DFT results

According to transition-state theory on optB88-vdW//r²SCAN+rVV10, the reaction ZrCp(NMe2)3 → Zr(C5H5)(NMe2)2* + NMe2* (ZrCp(NMe2)3 = (cyclopentadienyl)tris(dimethylamido)zirconium) at a full inhibitor layer of butanethiol (bound by BuSH → C4H9S* + ½ H2; 5.6 per nm²), less one molecule per cell, on clean TiN(100) surface (1.78 nm² periodic slab, gas held at 10 Pa) (remark: not checked against measurements; from a constrained structure, not a true saddle; its electronic state is in doubt; the inhibitors move aside, over an unknown barrier; the reference layer relaxed to a lower form; with estimated vibrations) has a log10 of the rate constant of the reaction from the adsorbed state in s⁻¹ (250 °C) of -45.8.
At the transition-state theory on optB88-vdW//r²SCAN+rVV10 level, the reaction Ru(tmm)(CO)3 → RuC7H6O3* (in which the surface's O-H bond parts; Ru(tmm)(CO)3 = tricarbonyl(trimethylenemethane)ruthenium) at a full inhibitor layer of (dimethylamino)trimethylsilane (bound by SiMe3(NMe2) + H* → SiC3H9* + C2H7N; 3.1 per nm²) on hydroxylated monoclinic HfO2(-111), with 2.3 terminal OH and 2.3 bridging OH per nm² (1.31 nm² cell, gas at 10 Pa) (remark: not checked against measurements; a higher saddle may lie on the way; with estimated vibrations) shows a Arrhenius activation energy of the reaction from the adsorbed state (250 °C) of 3.65 eV, a log10 of the rate constant of the reaction from the adsorbed state in s⁻¹ (250 °C) of -23.8 and a log10 of the forward rate per site in s⁻¹, ignoring the reverse reaction (250 °C) of -33.0.